Relaxed structures from a DFT study of Ag on Ge's site at the perfect screw dislocation in Ge (Fd-3m)

They can include metastable forms and reference structures, such as a clean host or a free molecule. Learned potentials proposed many of the starting structures, and made any amorphous part.

The defect in the dipole's cell (AgGe575, charge -1), relaxed in r2SCAN:
576
Lattice="21.2816 -19.7002 2.0054 20.7081 19.7002 -2.014 0 0 16.0607" pbc="T T T"
Ge 30.173 10.25 -0.993
Ge 27.837 9.484 -0.764
Ge 13.869 6.905 -0.666
Ge 13.873 9.364 -0.731
Ge 25.521 6.196 -0.556
Ge 16.191 10.205 -0.585
Ge 23.176 10.286 -0.56
Ge 25.487 13.591 -0.598
Ge 18.555 6.137 -0.49
Ge 20.869 6.982 -0.477
Ge 20.858 9.442 -0.519
Ge 16.187 12.666 -0.545
Ge 23.167 12.748 -0.506
Ge 18.501 13.508 -0.466
Ge 18.588 3.679 -0.346
Ge 18.476 15.967 -0.322
Ge 20.781 16.824 -0.302
Ge 14.19 -0.474 0.044
Ge 16.449 0.378 -0.04
Ge 40.79 0.397 0.026
Ge 20.713 19.279 -0.04
Ge 5.837 0.473 0.089
Ge 30.072 0.523 0.329
Ge 14.117 -2.939 0.369
Ge 5.715 2.922 0.373
Ge 36.063 3.614 0.419
Ge 27.97 -2.811 0.454
Ge 33.748 2.742 0.552
Ge 8.048 3.674 0.624
Ge 11.827 -6.296 0.75
Ge 11.838 -3.876 0.667
Ge 8.047 6.154 0.723
Ge 30.446 -6.998 0.846
Ge 31.352 6.962 0.894
Ge 10.361 9.427 0.992
Ge 31.359 9.425 0.961
Ge 9.474 -6.988 1.091
Ge 10.361 6.959 1.08
Ge 32.791 -6.28 1.162
Ge 28.996 6.275 1.222
Ge 12.699 10.197 1.233
Ge 28.986 3.854 1.304
Ge 26.677 10.291 1.296
Ge 32.657 -3.868 1.351
Ge 7.063 -2.775 1.444
Ge 12.753 2.8 1.397
Ge 15.052 6.107 1.391
Ge 17.363 9.402 1.442
Ge 24.35 9.472 1.43
Ge 26.674 12.759 1.356
Ge 15.073 3.645 1.543
Ge 22.043 6.167 1.539
Ge 17.373 6.942 1.49
Ge 24.358 7.013 1.463
Ge 19.68 10.244 1.488
Ge 19.669 12.703 1.536
Ge 15.014 13.485 1.45
Ge 21.982 13.547 1.526
Ge 4.748 -3.641 1.572
Ge 34.988 -2.984 1.64
Ge 26.706 2.92 1.589
Ge 10.753 -0.567 1.672
Ge 19.763 2.856 1.697
Ge 22.069 3.707 1.676
Ge 21.947 16.005 1.675
Ge 26.637 0.459 1.911
Ge 17.542 -0.455 2.03
Ge 34.913 -0.529 1.955
Ge 24.38 -0.398 1.982
Ge 37.249 0.346 2.026
Ge 2.288 0.442 1.996
Ge 12.971 0.371 1.958
Ge 19.843 0.401 1.976
Ge 6.972 -0.339 2.119
Ge 20.031 -16.845 2.288
Ge 22.339 -15.987 2.303
Ge 22.24 -3.697 2.288
Ge 17.596 -2.913 2.269
Ge 24.547 -2.846 2.323
Ge 22.32 -13.527 2.434
Ge 19.957 -7.002 2.43
Ge 22.271 -6.156 2.434
Ge 15.288 -3.757 2.378
Ge 29.329 -3.543 2.441
Ge 37.237 2.804 2.377
Ge 4.547 3.749 2.386
Ge 17.653 -12.77 2.482
Ge 24.635 -12.681 2.504
Ge 17.648 -10.308 2.529
Ge 24.638 -10.218 2.532
Ge 19.966 -9.463 2.479
Ge 15.302 -6.214 2.52
Ge 15.333 -13.616 2.58
Ge 26.97 -6.902 2.584
Ge 10.625 -2.892 2.613
Ge 12.985 -9.5 2.742
Ge 26.955 -9.364 2.664
Ge 12.989 -7.049 2.743
Ge 29.289 -6.03 2.744
Ge 32.543 3.628 2.692
Ge 9.201 3.009 2.757
Ge 32.547 6.099 2.821
Ge 9.102 0.599 3.046
Ge 30.137 0.581 2.994
Ge 30.176 10.262 3.027
Ge 33.979 -7.05 3.225
Ge 8.299 -6.13 3.17
Ge 30.187 3 3.227
Ge 11.551 6.118 3.159
Ge 8.315 -3.655 3.288
Ge 11.553 3.647 3.307
Ge 27.848 7.015 3.297
Ge 13.867 9.398 3.29
Ge 27.845 9.476 3.281
Ag 31.598 -2.875 3.368
Ge 13.875 6.933 3.357
Ge 16.192 10.216 3.433
Ge 25.483 13.579 3.404
Ge 18.548 6.129 3.522
Ge 25.525 6.199 3.467
Ge 20.864 6.976 3.534
Ge 20.855 9.436 3.493
Ge 23.172 10.278 3.453
Ge 16.183 12.675 3.47
Ge 23.164 12.739 3.505
Ge 36.274 -3.754 3.61
Ge 3.542 -2.835 3.64
Ge 16.265 2.816 3.61
Ge 25.545 3.742 3.593
Ge 18.498 13.517 3.553
Ge 38.584 -2.913 3.703
Ge 23.241 2.891 3.705
Ge 18.578 3.669 3.664
Ge 18.466 15.977 3.698
Ge 20.772 16.827 3.719
Ge 27.98 -0.345 3.849
Ge 38.524 -0.454 3.963
Ge 3.377 -0.39 3.993
Ge 21.011 -0.422 4.013
Ge 16.309 0.37 3.981
Ge 23.296 0.435 3.983
Ge 40.828 0.402 4.005
Ge 20.691 19.282 4.002
Ge 13.989 -0.49 4.093
Ge 33.865 0.317 4.097
Ge 5.636 0.463 4.069
Ge 23.523 -16.803 4.281
Ge 18.846 -16.04 4.331
Ge 18.768 -3.733 4.293
Ge 21.074 -2.878 4.264
Ge 18.792 -6.191 4.431
Ge 25.788 -3.631 4.384
Ge 14.112 -2.939 4.383
Ge 28.138 -2.796 4.417
Ge 5.714 2.928 4.389
Ge 36.051 3.631 4.448
Ge 18.827 -13.576 4.468
Ge 25.815 -13.491 4.514
Ge 21.146 -12.724 4.452
Ge 21.143 -10.261 4.489
Ge 23.463 -9.414 4.524
Ge 16.477 -7.031 4.515
Ge 23.464 -6.951 4.464
Ge 25.785 -6.098 4.549
Ge 31.653 -0.628 4.544
Ge 14.164 -12.791 4.636
Ge 16.48 -9.491 4.553
Ge 11.779 -3.688 4.643
Ge 33.732 2.769 4.608
Ge 28.137 -12.664 4.682
Ge 14.165 -10.335 4.698
Ge 28.145 -10.2 4.687
Ge 7.993 3.869 4.676
Ge 8.005 6.292 4.75
Ge 30.481 -6.904 4.827
Ge 11.782 -6.168 4.75
Ge 30.473 -9.384 4.929
Ge 31.359 6.946 4.897
Ge 31.357 9.413 4.971
Ge 10.367 9.459 4.995
Ge 9.467 -6.97 5.116
Ge 10.358 6.991 5.079
Ge 32.832 -6.166 5.182
Ge 32.977 -3.714 5.289
Ge 29.044 6.146 5.257
Ge 12.694 10.244 5.257
Ge 26.66 10.314 5.307
Ge 7.072 -2.814 5.425
Ge 12.764 2.76 5.444
Ge 29.049 3.667 5.365
Ge 15.052 6.089 5.402
Ge 24.344 9.471 5.446
Ge 26.657 12.77 5.374
Ge 17.372 6.936 5.505
Ge 24.35 7.011 5.478
Ge 17.364 9.398 5.455
Ge 19.683 10.242 5.501
Ge 19.674 12.704 5.548
Ge 15.022 13.491 5.477
Ge 21.99 13.55 5.539
Ge 4.754 -3.66 5.572
Ge 26.716 2.915 5.604
Ge 15.082 3.621 5.562
Ge 22.036 6.17 5.552
Ge 35.225 -2.915 5.686
Ge 9.07 0.554 5.686
Ge 19.756 2.857 5.707
Ge 22.062 3.711 5.685
Ge 21.958 16.011 5.686
Ge 26.848 0.465 5.882
Ge 17.538 -0.46 5.992
Ge 35.196 -0.453 5.972
Ge 6.855 -0.385 5.982
Ge 24.526 -0.389 5.995
Ge 19.82 0.401 5.96
Ge 37.447 0.394 6.038
Ge 12.852 0.325 6.122
Ge 2.284 0.438 6.064
Ge 20.045 -16.843 6.295
Ge 22.351 -15.991 6.311
Ge 22.263 -3.687 6.301
Ge 17.588 -2.914 6.273
Ge 24.583 -2.839 6.336
Ge 22.331 -13.53 6.445
Ge 19.966 -6.994 6.448
Ge 22.284 -6.147 6.449
Ge 15.283 -3.762 6.395
Ge 37.284 2.834 6.38
Ge 4.541 3.744 6.398
Ge 17.654 -12.76 6.501
Ge 24.646 -12.684 6.518
Ge 17.651 -10.298 6.545
Ge 24.643 -10.224 6.546
Ge 19.971 -9.454 6.497
Ge 15.301 -6.22 6.526
Ge 15.335 -13.604 6.607
Ge 26.969 -6.932 6.599
Ge 29.322 -3.63 6.603
Ge 9.201 2.881 6.622
Ge 12.979 -9.499 6.725
Ge 26.969 -9.4 6.673
Ge 12.979 -7.038 6.706
Ge 32.507 3.629 6.738
Ge 29.295 -6.101 6.783
Ge 10.623 -3.021 6.776
Ge 32.524 6.106 6.847
Ge 30.173 10.25 7.035
Ge 10.723 -0.61 7.059
Ge 31.735 -0.557 7.092
Ge 8.278 -6.127 7.194
Ge 31.677 -2.987 7.212
Ge 11.528 6.12 7.159
Ge 33.97 -6.987 7.258
Ge 8.273 -3.657 7.335
Ge 11.511 3.644 7.285
Ge 27.835 7.029 7.261
Ge 13.87 9.374 7.284
Ge 27.838 9.479 7.265
Ge 30.195 2.875 7.408
Ge 13.867 6.912 7.355
Ge 16.191 10.206 7.447
Ge 25.487 13.59 7.432
Ge 18.556 6.136 7.539
Ge 25.523 6.192 7.473
Ge 20.858 9.442 7.511
Ge 23.176 10.286 7.47
Ge 16.189 12.665 7.486
Ge 23.167 12.748 7.525
Ge 3.564 -2.84 7.646
Ge 16.284 2.819 7.634
Ge 25.54 3.734 7.608
Ge 20.87 6.982 7.552
Ge 18.504 13.509 7.568
Ge 36.341 -3.757 7.673
Ge 23.232 2.89 7.71
Ge 18.588 3.678 7.682
Ge 18.5 15.968 7.729
Ge 20.797 16.824 7.742
Ge 38.624 -2.903 7.76
Ge 23.285 0.432 7.944
Ge 3.517 -0.391 8.015
Ge 20.984 -0.423 7.998
Ge 27.86 -0.383 8.026
Ge 38.535 -0.449 8.03
Ge 33.883 0.338 7.952
Ge 16.448 0.374 7.987
Ge 20.718 19.28 7.993
Ge 14.189 -0.476 8.073
Ge 40.815 0.41 8.051
Ge 5.835 0.473 8.118
Ge 23.515 -16.803 8.306
Ge 18.877 -16.012 8.34
Ge 18.761 -3.727 8.301
Ge 21.069 -2.878 8.268
Ge 18.784 -6.187 8.443
Ge 25.771 -3.657 8.406
Ge 14.112 -2.94 8.396
Ge 30.058 0.571 8.41
Ge 5.714 2.922 8.402
Ge 18.846 -13.557 8.479
Ge 25.813 -13.496 8.538
Ge 21.159 -12.714 8.461
Ge 21.151 -10.257 8.501
Ge 23.468 -9.414 8.537
Ge 16.468 -7.031 8.53
Ge 23.461 -6.955 8.481
Ge 28.098 -2.817 8.523
Ge 36.078 3.634 8.45
Ge 16.474 -9.491 8.569
Ge 25.783 -6.118 8.565
Ge 33.766 2.77 8.59
Ge 14.148 -12.779 8.656
Ge 28.127 -12.657 8.75
Ge 14.147 -10.31 8.711
Ge 28.132 -10.201 8.737
Ge 11.834 -3.877 8.695
Ge 8.047 3.673 8.653
Ge 11.825 -6.297 8.778
Ge 8.047 6.153 8.751
Ge 30.471 -6.955 8.868
Ge 31.35 6.968 8.923
Ge 30.469 -9.424 8.959
Ge 10.361 9.424 9.019
Ge 31.359 9.43 8.991
Ge 9.472 -6.989 9.12
Ge 10.362 6.956 9.106
Ge 32.788 -6.157 9.239
Ge 28.985 3.865 9.347
Ge 28.994 6.283 9.261
Ge 12.7 10.19 9.251
Ge 26.678 10.29 9.325
Ge 32.784 -3.679 9.36
Ge 12.751 2.799 9.423
Ge 15.053 6.099 9.41
Ge 26.675 12.758 9.386
Ge 7.06 -2.776 9.475
Ge 17.372 6.939 9.518
Ge 24.358 7.012 9.49
Ge 17.363 9.399 9.471
Ge 24.35 9.471 9.459
Ge 19.68 10.242 9.518
Ge 15.014 13.481 9.483
Ge 4.745 -3.642 9.603
Ge 26.707 2.919 9.622
Ge 15.072 3.639 9.567
Ge 22.043 6.167 9.568
Ge 19.67 12.701 9.568
Ge 21.983 13.547 9.559
Ge 35.115 -2.936 9.653
Ge 10.752 -0.568 9.701
Ge 19.762 2.856 9.725
Ge 22.068 3.707 9.702
Ge 21.952 16.004 9.717
Ge 26.631 0.453 9.937
Ge 35.005 -0.486 9.967
Ge 24.373 -0.397 10.015
Ge 2.291 0.44 10.029
Ge 12.969 0.37 9.986
Ge 19.842 0.401 10.001
Ge 17.541 -0.455 10.057
Ge 6.968 -0.341 10.149
Ge 37.316 0.376 10.052
Ge 20.043 -16.835 10.316
Ge 22.348 -15.981 10.332
Ge 22.242 -3.698 10.311
Ge 17.591 -2.913 10.293
Ge 24.55 -2.844 10.344
Ge 15.284 -3.757 10.404
Ge 37.259 2.826 10.405
Ge 4.544 3.741 10.417
Ge 22.324 -13.522 10.463
Ge 17.66 -12.761 10.512
Ge 24.639 -12.681 10.534
Ge 19.969 -9.458 10.508
Ge 19.959 -6.999 10.459
Ge 15.301 -6.214 10.549
Ge 22.273 -6.155 10.461
Ge 15.341 -13.601 10.611
Ge 17.652 -10.301 10.559
Ge 24.639 -10.22 10.563
Ge 26.961 -6.915 10.626
Ge 10.624 -2.893 10.643
Ge 26.955 -9.374 10.698
Ge 29.314 -3.644 10.679
Ge 32.546 3.643 10.721
Ge 12.985 -9.499 10.771
Ge 12.988 -7.048 10.772
Ge 29.299 -6.119 10.813
Ge 9.198 3.005 10.787
Ge 32.544 6.111 10.852
Ge 30.079 0.606 11.017
Ge 9.1 0.595 11.076
Ge 30.175 10.264 11.057
Ge 33.984 -7.057 11.243
Ge 8.299 -6.131 11.2
Ge 11.549 6.111 11.186
Ge 8.315 -3.655 11.317
Ge 30.191 3.016 11.276
Ge 11.551 3.641 11.335
Ge 27.844 7.022 11.332
Ge 13.872 9.372 11.304
Ge 27.844 9.482 11.314
Ge 31.621 -2.89 11.385
Ge 13.879 6.914 11.376
Ge 25.484 13.579 11.434
Ge 25.522 6.202 11.497
Ge 20.855 9.434 11.523
Ge 16.19 10.209 11.462
Ge 23.173 10.277 11.482
Ge 16.182 12.669 11.502
Ge 23.166 12.737 11.535
Ge 16.263 2.817 11.639
Ge 25.539 3.745 11.621
Ge 18.547 6.128 11.551
Ge 20.863 6.974 11.563
Ge 18.495 13.514 11.584
Ge 36.28 -3.761 11.654
Ge 38.588 -2.914 11.75
Ge 3.546 -2.837 11.678
Ge 23.234 2.894 11.734
Ge 18.576 3.668 11.693
Ge 18.453 15.973 11.744
Ge 20.763 16.824 11.759
Ge 27.948 -0.339 11.903
Ge 38.539 -0.456 12
Ge 3.374 -0.393 12.027
Ge 21.001 -0.421 12.04
Ge 16.309 0.37 12.009
Ge 23.283 0.439 12.01
Ge 40.837 0.401 12.042
Ge 20.685 19.277 12.043
Ge 13.989 -0.49 12.122
Ge 33.956 0.364 12.089
Ge 5.633 0.458 12.103
Ge 23.522 -16.806 12.312
Ge 18.756 -3.733 12.315
Ge 21.058 -2.878 12.28
Ge 18.863 -16.026 12.361
Ge 25.738 -3.64 12.421
Ge 14.112 -2.939 12.412
Ge 31.737 -0.579 12.37
Ge 5.71 2.921 12.421
Ge 18.835 -13.566 12.498
Ge 25.808 -13.502 12.545
Ge 21.151 -12.72 12.482
Ge 21.143 -10.259 12.519
Ge 16.475 -7.031 12.544
Ge 23.454 -6.954 12.496
Ge 18.789 -6.191 12.459
Ge 28.055 -2.782 12.526
Ge 36.065 3.641 12.478
Ge 16.48 -9.49 12.583
Ge 23.461 -9.416 12.555
Ge 25.772 -6.108 12.586
Ge 33.746 2.795 12.631
Ge 14.165 -12.787 12.667
Ge 28.129 -12.686 12.714
Ge 14.165 -10.332 12.729
Ge 28.13 -10.229 12.723
Ge 11.78 -3.689 12.673
Ge 7.989 3.858 12.709
Ge 11.782 -6.168 12.781
Ge 7.999 6.277 12.783
Ge 30.462 -6.985 12.895
Ge 31.355 6.95 12.93
Ge 30.459 -9.446 12.975
Ge 10.362 9.421 13.037
Ge 31.356 9.416 13.002
Ge 9.467 -6.969 13.147
Ge 10.354 6.964 13.115
Ge 32.82 -6.307 13.233
Ge 32.816 -3.888 13.332
Ge 29.038 6.153 13.292
Ge 12.703 10.171 13.281
Ge 26.658 10.318 13.339
Ge 29.043 3.676 13.404
Ge 15.051 6.088 13.434
Ge 26.658 12.773 13.406
Ge 7.077 -2.816 13.457
Ge 12.763 2.76 13.474
Ge 17.371 6.934 13.535
Ge 24.348 7.013 13.508
Ge 17.364 9.396 13.485
Ge 24.344 9.472 13.476
Ge 19.683 10.24 13.531
Ge 15.009 13.476 13.504
Ge 4.76 -3.661 13.605
Ge 26.706 2.927 13.635
Ge 15.081 3.621 13.593
Ge 22.033 6.171 13.582
Ge 19.674 12.701 13.578
Ge 21.991 13.549 13.569
Ge 35.094 -2.951 13.662
Ge 9.071 0.552 13.718
Ge 19.753 2.857 13.737
Ge 22.058 3.713 13.716
Ge 21.96 16.01 13.717
Ge 26.818 0.482 13.925
Ge 17.534 -0.458 14.023
Ge 35.17 -0.488 14.002
Ge 6.856 -0.387 14.014
Ge 24.501 -0.385 14.024
Ge 19.817 0.402 13.991
Ge 2.279 0.433 14.1
Ge 37.43 0.367 14.067
Ge 12.853 0.325 14.153
Ge 20.045 -16.845 14.327
Ge 22.35 -15.995 14.344
Ge 22.221 -3.691 14.32
Ge 17.587 -2.912 14.303
Ge 15.283 -3.761 14.426
Ge 24.521 -2.837 14.354
Ge 37.271 2.813 14.411
Ge 4.535 3.736 14.431
Ge 22.327 -13.535 14.477
Ge 17.657 -12.758 14.531
Ge 24.641 -12.693 14.55
Ge 19.968 -9.456 14.527
Ge 19.958 -6.997 14.478
Ge 22.272 -6.15 14.478
Ge 15.338 -13.598 14.638
Ge 17.65 -10.298 14.576
Ge 24.632 -10.234 14.577
Ge 26.947 -6.953 14.632
Ge 15.301 -6.219 14.557
Ge 26.956 -9.419 14.707
Ge 12.979 -7.038 14.738
Ge 29.25 -3.659 14.657
Ge 9.202 2.876 14.655
Ge 12.979 -9.498 14.756
Ge 29.269 -6.135 14.825
Ge 10.628 -3.022 14.808
Ge 32.505 3.628 14.765
Ge 32.522 6.104 14.875
Ge 31.715 -0.659 15.019
Ge 10.725 -0.612 15.09
Ge 8.279 -6.127 15.226
Ge 11.529 6.112 15.197
Ge 33.993 -7.089 15.277
Ge 31.607 -3.081 15.271
Ge 11.512 3.638 15.321
Ge 27.832 7.035 15.294
Ge 8.278 -3.657 15.368
Ge 30.196 2.851 15.429
Ge 25.535 3.74 15.642
Ge 36.227 -3.768 15.685
Ge 3.566 -2.84 15.677
Ge 16.283 2.824 15.668
Ge 23.227 2.893 15.741
Ge 38.547 -2.919 15.782
Ge 3.518 -0.392 16.047
Ge 20.978 -0.422 16.031
Ge 27.838 -0.376 16.045
Ge 33.833 0.296 15.96
Ge 23.277 0.435 15.981
Ge 38.501 -0.466 16.073
Ge 23.51 -16.809 16.34
Ge 18.756 -3.727 16.335
Ge 21.062 -2.877 16.304
Ge 18.867 -16.026 16.371
Ge 25.685 -3.668 16.404
Ge 18.838 -13.568 16.51
Ge 21.152 -12.723 16.492
Ge 21.142 -10.265 16.532
Ge 23.446 -6.964 16.51
Ge 18.782 -6.188 16.476
Ge 25.805 -13.507 16.57
Ge 16.473 -9.492 16.6
Ge 23.458 -9.422 16.568
Ge 16.467 -7.032 16.562
Ge 25.762 -6.125 16.592
Ge 14.146 -12.781 16.687
Ge 14.146 -10.311 16.743
Ge 28.117 -12.673 16.782
Ge 28.118 -10.223 16.769
Ge 30.451 -9.454 16.99
